DFT results

Q: What does r2SCAN give for an Au interstitial in Si (elemental silicon) (defect charge of +1) (remark: such values missed their lab check; one k-point can split like atoms by about 0.3 eV; the frozen core may make Si's shifts 10 to 20% too large)?
A: The initial-state Si 2p binding-energy shift from the perfect crystal (mean over 4 atoms 2.4 Å from the defect's centre) is 0.72 eV, the initial-state Si 2p binding-energy shift from the perfect crystal (mean over 2 atoms 2.5 Å from the defect's centre) is 0.70 eV, the initial-state Si 2p binding-energy shift from the perfect crystal (mean over 2 atoms 3.5 Å from the defect's centre) is 0.38 eV, the initial-state Si 2p binding-energy shift from the perfect crystal (mean over 6 atoms 3.6 Å from the defect's centre) is 0.30 eV and the initial-state Si 2p binding-energy shift from the perfect crystal (one atom 4.6 Å from the defect's centre) is 0.34 eV.